Computed values

Calculations on a two-dimensional structure of monoclinic HfTiS₆ (Pm) (layer number N = 1) with PBE+D3(BJ) (remark: doubtful) yield an electron affinity of 5.23 eV.
With HSEsol, we obtain for a two-dimensional structure of rhombohedral ScFeCl₆ (R3) (2-layer) an electron affinity of 5.79 eV.
Calculations on an orthorhombic SnSi₂(100) slab (Imma) (6.1 Å thick hydrogen-passivated film) with r2SCAN yield an electron affinity of 3.60 eV.
With HSE06@PBE, we obtain for the (100) surface of GeSiO4 (Pmn21) (7.0 Å film) an electron affinity of 5.43 eV.
Calculations on a two-dimensional structure of monoclinic ZrSnS₄ (P2/m) (3-layer) with PBEsol yield an electron affinity of 6.47 eV.
With RPBE+D3, we obtain for a two-dimensional structure of monoclinic LiBiCl₄ (C2/m) (2-layer) an electron affinity of 4.36 eV.
With HSE06@PBE, we obtain for a tetragonal AlGaAs₂(100) slab (P4̄m2) (t_film = 18.3 Å) an electron affinity of 3.88 eV.
Calculations on a tetragonal WSiO₄(110) slab (I4₁md) (t_film = 8.7 Å) with PBEsol yield an electron affinity of 4.41 eV.
With LDA, we obtain for a sheet of CdCl2 (R-3m) (2 layers) an electron affinity of 4.83 eV.
With r2SCAN, we obtain for a tetragonal KNa₂AsO₄(100) slab (I4̄2m) (t_film = 14.3 Å) an electron affinity of 2.65 eV.
With LDA, we obtain for an orthorhombic PbHfO₃(001) slab (Pnma) (t_film = 5.8 Å) an electron affinity of 2.03 eV.
Calculations on a sheet of ZnI2 with PBEsol yield an electron affinity of 3.19 eV.
With LDA, we obtain for a TlSe-type TlInSe₂(101) slab (t_film = 5.2 Å) an electron affinity of 3.37 eV.
With PBE+D3(BJ), we obtain for a two-dimensional structure of 3R-MoSe₂ (layer number N = 1) an electron affinity of 3.72 eV.
Calculations on the (11-20) surface of Al2GaP2As (P3m1) (7.9 Å film) with PBEsol yield an electron affinity of 4.30 eV.
Calculations on the (010) surface of CdPbO2 (P21/m) (6.0 Å film) with HSE06@PBE yield an electron affinity of 2.79 eV.
Calculations on a tetragonal NaLuO₂(001) slab (I4₁/amd) (t_film = 10.1 Å) with HSE06@PBE yield an electron affinity of 1.28 eV.
With PBE, we obtain for a tetragonal NbNO(110) slab (I4₁md) (t_film = 5.6 Å) an electron affinity of 4.46 eV.
With PBE+D3, we obtain for a two-dimensional structure of trigonal CdGeI₆ (P312) (3-layer) an electron affinity of 5.93 eV.
Calculations on a monoclinic BiS₂(001) slab (C2/m) (t_film = 22.0 Å) with TPSS yield an electron affinity of 3.69 eV.
Calculations on the (11-20) surface of InAlO3 (R3c) (10.4 Å film) with RPBE yield an electron affinity of 4.63 eV.
Calculations on an ilmenite-type NaNbO₃(101̄1) slab (R3̄) (t_film = 17.9 Å) with PBE yield an electron affinity of 2.64 eV.
With LAK, we obtain for a monoclinic InNbO₄(001) slab (P2/c) (t_film = 10.3 Å) an electron affinity of 3.85 eV.
Calculations on a tetragonal ZrO₂(100) slab (P4₂/nmc) (t_film = 9.1 Å) with HSE06 yield an electron affinity of 1.68 eV. Experimentally, ZrO2 (phase not stated) has an electron affinity of 2.5 eV.
Calculations on a two-dimensional structure of rhombohedral GeSb₂Te₄ (R3m) (2-layer) with r2SCAN+rVV10 (remark: doubtful) yield an electron affinity of 4.15 eV.
With PBEsol+D3(BJ), we obtain for a tetragonal SnSiO₄(100) slab (P4̄2₁m) (t_film = 4.5 Å) an electron affinity of 5.45 eV.
With PBEsol, we obtain for a monoclinic Pb₂SSe(010) slab (C2/m) (t_film = 4.2 Å) an electron affinity of 3.05 eV.
Calculations on a thin film exposing the (110) face of AlN (thickness t ≈ 11 Å) with PBEsol yield an electron affinity of 3.06 eV.
Calculations on a sheet of WMoS2Se2 (Cm) (1 layer) with PBE+D3(BJ) yield an electron affinity of 3.90 eV.
Calculations on a trigonal Ga₂NP(112̄0) slab (P3m1) (t_film = 5.3 Å) with PBEsol yield an electron affinity of 4.40 eV.
Calculations on a sheet of In2Sb2Te3Se3 with LAK (remark: doubtful) yield an electron affinity of 4.69 eV.
Calculations on a two-dimensional structure of 1T-SnS₂ (4-layer) with LDA yield an electron affinity of 5.58 eV. Experiment gives SnS2 (P-3m1) an electron affinity of 4.2 eV.